Calculated properties

| Compound | Case | Functional | Remark | Potential energy (relative to the slab at rest and the projectile far away) [eV] |
|---|---|---|---|---|
| rearranged amorphous Si3N4 with NH2 and NH groups | one impact of a neutral 5 eV O atom, incident along the normal, on a line that passes 1.12 Å from N 4.2 Å below the top and 0.41 Å from Si 5.2 Å below the top, slab at 0 K, at the moment of the greatest force on the projectile | PBEsol on r²SCAN geometries | not checked against measurements; one trajectory, not a mean; a learned potential made the glass | 0.02 |
| free monolayer of h-BN | one impact of a neutral 25 eV Ar atom, incident along the normal, aimed at a point 0.1 Å from the highest B atom, on a line that passes 0.10 Å from B at the top and 1.38 Å from N at the top, slab at 0 K, at the moment of the greatest force on the projectile | r²SCAN+rVV10 on r²SCAN geometries | not checked against measurements; one trajectory, not a mean | 13.24 |
| clean (100) surface of MgO | one impact of a neutral 50 eV Ar atom, incident along the normal, on a line that passes 0.62 Å from O at the top and 1.48 Å from Mg at the top, slab at 0 K, at the moment of the greatest force on the projectile | r²SCAN+rVV10 on r²SCAN geometries | not checked against measurements; one trajectory, not a mean | 16.38 |
| clean (100) surface of TiN | one impact of a neutral 25 eV H atom, incident along the normal, aimed at a point 0.1 Å from the highest Ti atom, on a line that passes 0.10 Å from Ti 0.2 Å below the top and 0.10 Å from N 2.2 Å below the top, slab at 0 K, at the moment of the greatest force on the projectile | PBEsol on r²SCAN geometries | not checked against measurements; the pseudopotentials make the closest collision's repulsion too high; one trajectory, not a mean; leaves out the loss to the electrons, which may be larger | 24.25 |
| Mo(110), with half a layer of O in threefold hollows (2×1) | one impact of a neutral 50 eV Ar atom, incident along the normal, on a line that passes 0.72 Å from O 1.1 Å above the top and 0.97 Å from Mo 0.1 Å below the top, slab at 0 K, at the moment of the greatest force on the projectile | r²SCAN+rVV10 on r²SCAN geometries | not checked against measurements; one trajectory, not a mean | 32.19 |
| α-quartz SiO2(0001) with 9.7 geminal silanols per nm², Cl-substituted at 6.3 OH sites per nm² | one impact of a neutral 50 eV Ar atom, incident along the normal, on a line that passes 1.52 Å from Cl 0.7 Å above the top and 1.33 Å from O 2.2 Å below the top, slab at 0 K, at the moment of the greatest force on the projectile | RPBE on r²SCAN geometries | not checked against measurements; one trajectory, not a mean | 13.71 |
| bare W(100) surface | one impact of a neutral 25 eV He atom, incident along the normal, on a line that passes 1.63 Å from W at the top and 1.06 Å from W 1.5 Å below the top, slab at 0 K, at the moment of the greatest force on the projectile | PBEsol on r²SCAN geometries | not checked against measurements; one trajectory, not a mean | 21.77 |
| bare (100) face of Si with tilted dimers in p(2×2) periodicity | one impact of a neutral 25 eV Xe atom, incident along the normal, aimed at a point 0.1 Å from the highest Si atom, on a line that passes 0.10 Å from Si at the top and 1.82 Å from Si 1.4 Å below the top, slab at 0 K, at the moment of the greatest force on the projectile | PBEsol on r²SCAN geometries | not checked against measurements; one trajectory, not a mean | 3.67 |
| ML WSe2 | one impact of a neutral 25 eV Kr atom, incident along the normal, aimed at a point 0.1 Å from the highest W atom, on a line that passes 1.84 Å from Se at the top and 1.87 Å from Se at the top, slab at 0 K, at the moment of the greatest force on the projectile | r²SCAN | not checked against measurements; one trajectory, not a mean | 14.70 |
| clean amorphous Al2O3 surface | one impact of a neutral 35 eV Ar atom, incident along the normal, on a line that passes 0.79 Å from O 0.6 Å below the top and 0.88 Å from Al 1.2 Å below the top, slab at 0 K, at the moment of the greatest force on the projectile | r²SCAN+rVV10 on r²SCAN geometries | not checked against measurements; one trajectory, not a mean; a learned potential made the glass | 17.42 |
| bare Ru(0001) surface | one impact of a neutral 75 eV Ar atom, incident along the normal, aimed at a point 0.1 Å from the highest Ru atom, on a line that passes 0.10 Å from Ru at the top and 1.48 Å from Ru 2.0 Å below the top, slab at 0 K, at the moment of the greatest force on the projectile | RPBE on r²SCAN geometries | not checked against measurements; one trajectory, not a mean | 56.18 |
| hydroxylated monoclinic HfO2(-111), with 2.3 terminal OH and 2.3 bridging OH per nm², after 4.6 exchanges per nm² of OH for Cl | one impact of a neutral 25 eV Ar atom, incident along the normal, aimed at a point 0.1 Å from the highest Hf atom, on a line that passes 1.97 Å from Cl 1.2 Å above the top and 0.10 Å from Hf 0.3 Å below the top, slab at 0 K, at the moment of the greatest force on the projectile | r²SCAN+rVV10 on r²SCAN geometries | not checked against measurements; one trajectory, not a mean | 18.23 |
| bare Cu(111) surface | one impact of a neutral 35 eV Ar atom, incident along the normal, aimed at a point 0.1 Å from the middle of the widest gap between the top atoms, on a line that passes 1.36 Å from Cu at the top and 1.47 Å from Cu at the top, slab at 0 K, at the moment of the greatest force on the projectile | RPBE on r²SCAN geometries | not checked against measurements; one trajectory, not a mean | 18.02 |
| clean amorphous InGaZnO4 surface | one impact of a neutral 25 eV Ar atom, incident along the normal, on a line that passes 0.86 Å from O 2.0 Å below the top and 1.02 Å from Zn 2.0 Å below the top, slab at 0 K, at the moment of the greatest force on the projectile | PBEsol on r²SCAN geometries | not checked against measurements; one trajectory, not a mean; a learned potential made the glass | 13.47 |
| Cl-covered Si0.5Ge0.5(100)(2×1) (two Cl per dimer, one on each atom) | one impact of a neutral 25 eV Kr atom, incident along the normal, aimed at a point 0.1 Å from the highest Si atom, on a line that passes 0.64 Å from Cl 1.9 Å above the top and 0.10 Å from Si at the top, slab at 0 K, at the moment of the greatest force on the projectile | PBEsol on r²SCAN geometries | not checked against measurements; one trajectory, not a mean | 7.74 |